Computed values

PBEsol gives Ru2Ni3Ag3 (space group Pmm2) a ρ of 10.62 g/cc, a mean nearest-neighbor separation of 2.563 Å, a lattice parameter a of 4.359 Å, a b-axis length of 5.386 Å, a cell length c of 4.676 Å and a mean distance between the nickel site and the 12 closest atoms of 2.674 Å. MACE-MPA-0 (machine-learned potential) predicts that orthorhombic Hf2PbSrO6 (space group Imm2) (-1.5% (100) biaxial strain) has an E(ε) − E(0) of 6.553 meV per atom and an average in-plane stress (σ_xx + σ_yy)/2 (tensile > 0) of -5.075 GPa.